{"compound": "clean Al(111)", "system": "surface Al atom (bonded to 6 Al, and to Cl of the adsorbate; 0.3 Å above the adsorbate-free surface's top heavy atom; one of 4 alike) beside intact adsorbed MoCl5, adsorbate coverage of 0.91 per nm²", "method": "RPBE ΔSCF on r²SCAN+rVV10 geometries", "remark": "its lab check passed, but had no case like this; may be in another magnetic state", "core-level Al 2p3/2 binding energy (from the Fermi level, calibrated to one measured line) [eV]": 72.85, "core-level Al 2p3/2 binding-energy shift (relative to the substrate's own line) [eV]": 0.21}
{"compound": "AlN(0001) with a 3:4 ratio of adsorbed F to top-layer Al", "system": "surface Al atom (bonded to 3 N, and to C of the adsorbate; 1.7 Å below the adsorbate-free surface's top heavy atom) beside intact adsorbed InMe3, adsorbate coverage of 1.00 per nm²", "method": "HSE06 ΔSCF on r²SCAN+rVV10 geometries", "remark": "its lab check passed, but had no case like this; the slab has an unscreened polarization field; partly dissociated, with a bond stretched by over 18%; the slab's own field lowers the top's lines by roughly 0.55 eV against the substrate's; its calibration, in a metal, may not carry over; at best metastable, as a reacted form is lower; a bond of the surface opens", "core-level Al 2p3/2 binding energy (from the vacuum level of the adsorbate-free surface, calibrated to one measured line) [eV]": 79.34}